r2SCAN+rVV10 gives rhombohedral TiBaO3 ((0001) plane strained biaxially by +2.4%, remaining dimensions unchanged) a strain-induced change in total energy of 14.96 meV atom⁻¹ and an avg. in-plane stress (+ = tension) of 7.255 GPa. PET-MAD-S 1.6 (machine-learned potential) predicts that GeSi7 in I-42m (+1% biaxial strain in the (001) plane) has a strain-induced change in total energy of 1.832 meV atom⁻¹ and an avg. in-plane stress (+ = tension) of 1.419 GPa.